DFT results

MgZr2TiN4 (P42/mmc); r2SCAN; shear modulus 180 GPa; Young's modulus 434 GPa
BiFeCl4 (P4/nnc); r2SCANh; largest atomic moment 3.48 μB; magnetisation 0.00 T; lead of parallel spins over the best other order -4 meV per magnetic atom
GdSb₈(BF₃)₂(BF₄)₅F₃₈ (No. 8); r2SCAN+rVV10 (remark: the magnetic order is undecided); largest atomic moment 6.87 μB; magnetisation 0.08 T; lead of parallel spins over the best other order 0.0 meV per magnetic atom
CdAl₃PbAs₅ (No. 1); r2SCAN; calculated band gap 0.41 eV
TaPd₃ (No. 194), (30-31) slab; LDA; surface energy 2.39 J/m²
La₈PdTa₆MoO₃₂ (No. 1); r2SCANh; calculated least direct gap 2.65 eV; calculated band gap with spin-orbit coupling 2.55 eV; density 7.43 g/cm³; energy above competing phases 29 meV/atom
PdAu4 (I4/m); r2SCAN; formation energy -0.07 eV per atom
CaCd₂ZnO₄ (No. 166), (01-15) slab; r2SCAN; surface energy 0.84 J/m²
RuTeSe (No. 61), (001) slab; r2SCAN; surface energy 0.90 J/m²
LaDyAl₂O₆ (No. 31); r2SCAN; volume 10.6 Å³ per atom
Sc₃ZrP₄ (No. 221); r2SCAN; volume 18.6 Å³ per atom
Ba₂MnO₄ (No. 62); r2SCAN; bulk modulus 72 GPa
LiSnAsTe (No. 24); r2SCAN+rVV10; net magnetic moment 0.00 μB per atom
YRh₃O₆ (No. 19); r2SCAN; bulk modulus 207 GPa
AcCoSi (No. 198), (100) slab, non-spin-polarized; r2SCAN; surface energy 1.36 J/m²
Nb₁₁VB₂₃H (No. 1), (-214) slab; r2SCAN; surface energy 2.04 J/m²
cubic Y2O3 (Ia-3); r2SCAN+U; calculated band gap 4.67 eV [experiment: band gap 5.6 eV (approximate)]
Cu2CdSnSe2S2 (C2); HSE06; volume 23.1 Å³ per atom
CsNb₃O₇ (No. 62); a learned potential, on slabs that it relaxed and DFT didn't; mean surface energy of the equilibrium shape, from slabs that a learned potential relaxed and DFT didn't 0.59 J/m²; share of the equilibrium shape on its main form of face, from slabs that a learned potential relaxed and DFT didn't 37 %; flatness of the equilibrium shape, from slabs that a learned potential relaxed and DFT didn't 2.04; elongation of the equilibrium shape, from slabs that a learned potential relaxed and DFT didn't 1.1; sphericity of the equilibrium shape, from slabs that a learned potential relaxed and DFT didn't 0.85
Y9Co8Ga2Al5 (Pm), (10-2) surface; r2SCAN; surface energy 1.17 J/m²
Nb6AlBi (P4/nmm); r2SCAN; mean surface energy of the equilibrium shape 0.29 J/m²; share of the equilibrium shape on its main form of face 89 %; flatness of the equilibrium shape 14.83; elongation of the equilibrium shape 1; sphericity of the equilibrium shape 0.36
ZnSiSb2 (I-42d); QSGW with the vertex; band gap by QSGW with the vertex 1.27 eV; least direct gap by QSGW with the vertex 1.42 eV
HgBeF₄ (No. 88); r2SCAN; hole self-trapping energy 0.98 eV; depth of the self-trapped hole's level 3.44 eV
MgBeF₄ (No. 230); r2SCAN; shear modulus 27 GPa; Young's modulus 74 GPa
Fe₆CoPd (No. 123); r2SCAN; density 8.53 g/cm³; energy above competing phases 13 meV/atom; cohesive energy 4.69 eV/atom; states at Fermi level 0.67 per eV per atom
PbCu15Cd8GaSi7Te32 (P1); HSEsol; calculated band gap 0.23 eV
ThPd₈ (No. 139); r2SCAN; density 12.15 g/cm³; energy above competing phases -8 meV/atom; cohesive energy 4.79 eV/atom; states at Fermi level 0.63 per eV per atom
CuZnBeGaS₄ (No. 17); r2SCAN+rVV10; calculated band gap 2.10 eV
V₂O₅·3H₂O (No. 5); HSE06; calculated least direct gap 1.69 eV
Ca3C3Se (P-6m2); r2SCAN; volume 19.0 Å³ per atom
Ga₉Sb₇Se₉ (No. 156); r2SCAN+D4; net magnetic moment 0.00 μB per atom
PdPtS₂ (No. 84), (121) slab; r2SCAN+rVV10; ionization potential 5.59 eV